First-principles data

formula & space group & system & functional & remark & result \\
\hline
clean Al(110) + 6.7 O/nm² & - & recoil ejection of Al from the surface, Al kicked along the outward surface normal, bonded to the surface by 7 Al-Al and 4 Al-O bonds, 1.75 Å beneath the topmost atom, 0.90 nm² supercell, T = 0 K & r2SCAN & this method missed its lab check on differences between elements' cohesive energies & rigid dissociation energy for loss of neutral Al (no atoms relaxed) 9.01 eV \\
gallium zinc oxide (amorphous, 5 Ga per 1 Zn) & - & O atom (bonded to 2 Ga and 1 Zn; 2.71 Å from the defect) at an O vacancy holding one H (charge +1; as H on metal; the missing O was bonded to 3 Ga; nearest metals Ga at 1.6 Å, Ga at 1.9 Å, Ga at 2.3 Å, Ga at 3.2 Å and Ga at 3.6 Å) & r2SCAN & not checked against measurements; a learned potential made the glass; includes a lasting rearrangement of the glass; without the cell's charged background, about 0.2 eV higher per unit of positive charge; with the core hole its sign may differ & initial-state O 1s core-level binding energy shift relative to the O average in the defect-free film -0.03 eV; initial-state O 1s core-level shift (CLS) from the same atom's binding energy in the pristine structure -0.12 eV \\
N on O's site near the interface of SiO2 on Si(001) & - & 0.3 Å on the Si side of interface 2, site bonded to 2 Si atoms & HISS & one site in one model; the same calculation in HSE06 missed its lab check & Fermi energy relative to the Si VBM at which charge states 0 and -1 are equally stable 0.46 eV \\
molybdenum (Mo) & Im$\bar{3}$m & palladium replacing molybdenum at the 71-degree mixed (1/2)⟨111⟩ dislocation, b = 1/2⟨111⟩, line direction ⟨111⟩, slip plane (110), defect spacing of 8.1 Å along the line & RPBE on PBEsol geometries & the same calculation in r2SCAN missed its lab check in other metals & binding energy to the dislocation (positive = attractive) 0.85 eV \\
the transition state of the gas-phase protolysis MoOCl2I2 + HI → MoOClI3 + HCl & - & singlet path & ωB97X-D3(BJ) & - & bond-breaking Mo···Cl distance 2.55 Å; Mayer bond order of the breaking Mo–Cl bond 0.72; bond-breaking H···I distance 1.70 Å; Mayer bond order of the breaking H–I bond 0.73; incipient Mo–I bond distance 2.98 Å; Mayer bond index for the forming Mo-I bond 0.58 \\
bixbyite yttria & - & $\mathrm{Si_{Y}}$-$\mathrm{Zr_{Y}}$ complex, charge state 0, at the Y site coordinated by 6 O at 2.25–2.33 Å & r2SCAN & such values missed their lab check & initial-state ΔBE(O 1s) vs. defect-free crystal (single atom at r = 2.0 Å from defect center) -0.09 eV; initial-state O 1s core-level binding-energy shift relative to the perfect crystal (single atom 2.1 Å from the defect center, lower value of the 2 inequivalent sites at that distance) 0.70 eV; initial-state O 1s core-level binding energy shift relative to the pristine crystal for an atom 2.1 Å from the defect center (higher value of 2 inequivalent site types at that distance) 0.78 eV; initial-state ΔBE(O 1s) vs. defect-free crystal (single atom at r = 2.2 Å from defect center) -0.30 eV; initial-state ΔBE(O 1s) vs. defect-free crystal (single atom at r = 2.6 Å from defect center) 0.75 eV; initial-state ΔBE(O 1s) vs. defect-free crystal (single atom at r = 3.0 Å from defect center) -0.63 eV \\
tetragonal BaTiO3 & P4mm & Gd on Ba's site & r2SCAN with HSE06 band edges + a hydrogenic model with r2SCAN's band mass & the perfect host is probably unstable at 0 K; the host's gap is unsure; this method missed its lab check; 4f levels left out & donor level (1+/0) above E$_{v}$ 3.31 eV; donor level (1+/0) below E$_{c}$ 0.00 eV \\
HfZrO4 & Pc & Y on Zr's site next to Y on Zr's site, polar orthorhombic phase, Hf and Zr in alternate (001) planes, charge -1, spin 1/2, about C1 symmetry, nucleus: Hf with 7 O at 2.09 to 2.25 Å, 2.1 Å from the atom with the most spin & PBEsol on HSE06 geometries & this charge is never the stable one; the isotropic part lacks core polarization & ¹⁷⁷Hf Fermi contact hyperfine interaction -14.5 MHz; dipolar ¹⁷⁷Hf hyperfine coupling constant T (A∥ = a$_{iso}$ + 2T) -0.42 MHz \\
amorphous 1:4:1 indium-gallium-zinc oxide & - & O atom (bonded to 3 Ga at 1.81 to 1.94 Å), defect-free, melt-quenched sample 4 & LAK on r2SCAN geometries & such values missed their lab check; a learned potential made the glass & C_Q(¹⁷O) 6.24 MHz \\
zinc-blende aluminum arsenide & F$\bar{4}$3m & point defect $\mathrm{H_{i}}$, net magnetization 1 μB (q = 0), 0 μB (q = -1) & HISS + one-dimensional multiphonon theory with HSE06 coupling & one charge is never the lowest (negative U); from an extrapolated curve; such values missed their lab check badly, and real capture can be far faster & σ$_{n}$ (direct multiphonon, 300 K, q = 0) 4e-16 cm² \\
a-HfO$_{2}$ terminated by OH at an areal density of 6.7 nm⁻² & - & band of the bend of OH bonded to two Hf (mixed with the Hf-O stretch of OH bonded to two Hf; the 5th highest in wavenumber of 5 such; 5 modes per cell) at the reacting site after the step O-H* + O-HfCl3* → (O)2HfCl2* + HCl (earlier: HfCl4 binds at O-H and loses Cl as HCl), lateral cell size 1.2 nm² & r2SCAN+rVV10 & one small patch, and a learned potential made the glass; the product may have lower forms & fraction of the band's vibrational character from the assigned motion 75 % \\
4H-silicon carbide & - & $\mathrm{P_{C}}$-$\mathrm{C_{i}}$ complex, h configuration on the C sublattice, M(q = +3) = 0 μ_B, M(q = +2) = 1 μ_B, with the q = +2 state metastable & HISS & it has rearranged away from the named sites; the pair isn't bound at some charges; such values missed their lab check & Franck–Condon shift d$_{FC}$ in charge state +3, from the geometry of charge state +2 0.90 eV; S (q = +3, from the q = +2 geometry) 15; effective phonon energy ħΩ in charge state +3, along the +3/+2 configuration coordinate 57 meV; Franck–Condon shift d$_{FC}$ in charge state +2, from the geometry of charge state +3 0.68 eV; S (q = +2, from the q = +3 geometry) 12; effective phonon energy ħΩ in charge state +2, along the +3/+2 configuration coordinate 54 meV \\
tantalum nitride (TaN) & P$\bar{6}$m2 & cleavage fracture on a (10$\bar{1}$0) plane decorated with Mn_Ta substitutional defects, WC prototype, Mn coverage 2.95 nm⁻², i.e. 1 Mn per 4 primitive in-plane cells, charge-neutral supercell, cut through an interplanar gap of 1.70 Å, one face N-terminated and the other Ta-terminated & r2SCAN & r2SCAN probably overstates the clean faces' magnetism & rigid-body separation energy E$_{sep}$ at a crack opening of 0.25 Å 0.583 J m-2; rigid-body separation energy E$_{sep}$ at a crack opening of 0.45 Å 1.505 J m-2; rigid-body separation energy E$_{sep}$ at a crack opening of 0.53 Å 1.908 J m-2; rigid-body separation energy E$_{sep}$ at a crack opening of 0.65 Å 2.511 J m-2; rigid-body separation energy E$_{sep}$ at a crack opening of 0.9 Å 3.647 J m-2; rigid-body separation energy E$_{sep}$ at a crack opening of 1.4 Å 4.992 J m-2 \\
cubic SrTiO3 & Pm-3m & Gd on Ti's site & r2SCAN & - & distance between Gd and its nearest neighbor O in the +1 charge state 2.14 Å; distance of the Gd atom from the lattice site, charge +1 0.19 Å; distance between Gd and its nearest neighbor O in the -1 charge state 2.15 Å; distance of the Gd atom from the lattice site, charge -1 0.00 Å \\
tetragonal (P42/nmc) Hf0.5Zr0.5O2 with Gd on 12.5% of the cation sites, Si on 6.25% of the cation sites and compensating vacancies on 3.12% of the O sites & - & stress-free, one quasi-random Hf13Zr13Gd4Si2O62 cell & HSE06 & the same calculation in r2SCAN+rVV10 missed its lab check; the tetragonal cell is distorted, and is tetragonal only on average & ε$_{r}$^S (static, mean) 30.3; lowest eigenvalue of the clamped static dielectric tensor 25.5; intermediate principal static dielectric constant at constant strain 31.4; largest principal static relative permittivity ε^S 33.9 \\
β-gallium(III) oxide & - & point defect $\mathrm{Se_{O}}$, at the O site with 3 Ga neighbors (average distance 1.91 Å), spin moment 1 μB in the +1 charge state and 0 μB in the 0 charge state & HISS & one charge is never the lowest (negative U); such values missed their lab check & luminescence band width at 0 K for capture of an electron by the defect with charge +1 0.50 eV \\
the aqueous cleavage of the Nb-N bond of NbO(OH)2-NHNbO(OH)2 (a cluster model of the oxidised surface of a nitride of Nb) by HF with H3O⁺ & - & 3 further explicit waters, etchant at 1 mol/L, its parts already together, a path on which the metal first binds the new group & r2SCAN-D4/SMD//B3LYP-D4 & this method missed its lab check; the change with temperature is unreliable; the metal has fewer neighbors than in many solids, so may react far more easily than its film; the metal may hold too few waters; ωB97M-V's barriers on metals are below measured ones; forms with a further bridge, which can be much lower, were left out & log10 of the per-bond transition state theory rate in s⁻¹ at 80 °C with 1 M preformed etchant complex 8.2 \\
sinoite (disilicon dinitride oxide) & - & $\mathrm{P_{Si}}$-$\mathrm{P_{Si}}$ complex, charge -2, atom: N with 1 P at 1.53 Å and 1 Si at 1.65 Å, 1.5 Å from the defect & HSE06 ΔSCF on r2SCAN geometries & such values missed their lab check & N 1s core-level shift relative to the perfect crystal -2.57 eV \\
F-terminated bixbyite In$_{2}$O$_{3}$(111) (3.4 F nm⁻²) & - & reaction In(dmae)2* + F* + Hdmae(g) → In(dmae)3* + HF(g) (dmae = 2-dimethylaminoethoxide) at a top In atom (originally bonded to 3 O and 3 F), lateral cell area of 1.78 nm² & ωB97M-V//r2SCAN+rVV10 & not checked against measurements; a state may be metastable; crowded by its periodic images & reaction energy for uptake of the ligand -0.02 eV \\
extra Ir atom in porous organosilicate glass (SiCOH) with two methyl groups to three Si & - & +1 charge state, average over supercells & HSE06 on r2SCAN geometries & not checked against measurements; the glass is a bond-switching model; a lower path may be missing; a saddle is unconfirmed & E$_{m}$ (10 Å, from lowest-energy site) 3.73 eV \\
β-Si$_{3}$N$_{4}$(0001) slab terminated by 6.0 NH$_{2}$ and 6.0 NH per square nanometer of surface & - & surface N atom (bonded to 2 H and 2 Si; donating 2 H bonds to N; 1.4 Å below the adsorbate-free surface's top heavy atom) beside the adsorbed product of the step N-WCl4* + N2H4 → N-WCl3(NHNH2)* + HCl (earlier: WCl5 binds at N-H and loses Cl as HCl), at a coverage of 0.67/nm² & r2SCAN ΔSCF on r2SCAN+rVV10 geometries & its lab check passed, but had no case like this; the product may have lower forms & binding energy E$_{b}$ of the nitrogen 1s level with respect to the vacuum level of the surface without adsorbates (calibrated to one measured line) 402.85 eV; N 1s core-level shift with respect to the substrate line 2.43 eV; N 1s initial-state shift vs. the substrate line 1.97 eV; final-state contribution to the N 1s core-level shift relative to the substrate peak 0.46 eV \\
rhodium metal (Rh) & Fm$\bar{3}$m & random substitution of rhodium by sulfur, 5.8 for every 100 atomic sites of the perfect crystal & PBEsol & many defects may have changed form on relaxing & electronic density of states at the Fermi energy, N(E$_{F}$) 1.2 states/(eV atom) \\
RP-phase Sr$_{5}$Zr$_{4}$O$_{13}$ & - & cell and ions fully relaxed at 0 GPa, Cmc2₁, Ruddlesden-Popper prototype axes ordered a ≤ b & LDA & this method missed its lab check & cell parameter a 4.064 Å; lattice parameter b 4.064 Å; c lattice parameter 36.774 Å; V/Z 303.63 Å³ \\
α-Al$_{2}$O$_{3}$(1$\bar{1}$02) (hydroxylated, terminal OH: 4.1 nm⁻², bridging OH: 4.1 nm⁻²) & - & band of the bend of OH bonded to three Al (the highest in wavenumber of 4 such; 3 modes per cell) at the reacting site after the step O-H* + HfCl4 → O-HfCl3* + HCl, lateral cell size 1.2 nm² & r2SCAN+rVV10 & not checked against measurements; the product may have lower forms & IR intensity per cell with the field normal to the surface 25 km/mol \\
cobalt (Co) & P6$_{3}$/mmc & uniaxial strain ε$_{zz}$, z ⊥ (0001), ε$_{xx}$ = ε$_{yy}$ = ε$_{xy}$ = 0 & PBEsol & - & lowest phonon frequency at 6% tensile strain (small-supercell wavevectors, translational modes excluded, negative if imaginary) 2.97 THz; lowest phonon frequency at 9% tensile strain (small-supercell wavevectors, translational modes excluded, negative if imaginary) 1.77 THz \\
zirconium at the (11$\bar{2}$2)[1$\bar{1}$00] symmetric tilt grain boundary in hcp ruthenium & - & one impurity atom per 0.95 nm² & r2SCAN & this method missed its lab check & segregation energy at the most stable site, relative to a substitutional site in bulk Ru (negative = favorable segregation) -0.58 eV \\
the gas-phase protolysis Ti(CH3)Cl3 + CH3CH(CH3)OH → Ti(CH3CH(CH3)O)Cl3 + CH4 & - & - & r2SCAN-D4//ωB97X-D3(BJ) & the same calculation in ωB97M-V missed its lab check on transition metals' reaction enthalpies & Δ$_{r}$H(298 K) -191.6 kJ mol⁻¹ \\
Mg-doped monoclinic Hf$_{0.5}$Zr$_{0.5}$O$_{2}$ (P21/c) with 3.12% of cation sites doped, charge-compensating O vacancies on 1.56% of O sites and uncompensated O vacancies on a further 1.56% & - & unstressed, disorder represented by a single Zr$_{16}$Hf$_{15}$MgO$_{62}$ quasirandom cell & r2SCAN+rVV10 & - & average Bader charge per Mg atom 1.77 e; average Bader charge per Hf atom 2.70 e; average Bader charge per Zr atom 2.62 e; average Bader charge per O atom -1.36 e \\
cobalt disilicide (CoSi$_{2}$) & Fm$\bar{3}$m & single additional Pd atom, kick-out configuration on an Co site & RPBE + defect scattering theory & not checked against measurements; less reliable, as a host atom has left its site & dρ_0/dc (c → 0) 11.6 μΩ cm per at.% \\
crystalline LaCl$_{3}$ & P63/m & etch reaction LaCl3(s) + H2(g) → LaHCl2(g) + HCl(g) & RPBE//r2SCAN+rVV10 & only r2SCAN+rVV10 has a lab check's verdict & energy change of the overall reaction per etched atom 3.83 eV \\
homogeneous gas reaction in which TaH$_{2}$I$_{3}$ and SiH$_{4}$ swap ligands to yield TaH$_{3}$I$_{2}$ and SiH$_{3}$I & - & - & PW6B95-D3(BJ)//ωB97X-D3(BJ) & not checked against measurements & Δ$_{r}$H(298 K) 86.6 kJ mol⁻¹ \\
wurtzite-phase Al$_{0.86}$B$_{0.14}$N (0001) layer between two grounded N-terminated MoN (0001) contacts & - & 8 cation layers, cation-ordered alloy with the minority species in zigzag chains, NiAs-structured MoN strained into lattice match with the film, sharp-interface monodomain model & PBEsol with a finer k-mesh on r2SCAN+rVV10 geometries & the same calculation in r2SCAN+rVV10 missed its lab check; the electrode is strained by up to 6.4%; an electrode reconstructed; sensitive to spin; includes any change in the interface's bonding & change in electron Schottky barrier height on polarization reversal (P away from minus toward the electrode) 1.37 eV \\